[r²SCAN molecular dynamics] initially clean a-InGaZnO4 carrying 0.9 HCl per square nanometre, recoil ejection of Cl from the surface, kick along the outward normal to the Cl atom, which has 2 Cl-Zn bonds to the surface and is outermost, 1.16 nm² cell at 0 K, one trajectory after a recoil of 4.865 eV (remark: the fragment may still share charge with the slab where its flight was stopped; a learned potential made the glass): maximum restoring force F_max on Cl = 2.11 eV/Å, outward z-displacement of Cl at max. force = 0.73 Å, ejection angle from the surface normal as the Cl clears the surface = 6 deg, in-plane kinetic energy of Cl on leaving the surface = 0.01 eV, slab kinetic energy at the moment of Cl escape = 0.28 eV, greatest atomic displacement in the substrate at the instant the recoiling Cl escapes = 0.32 Å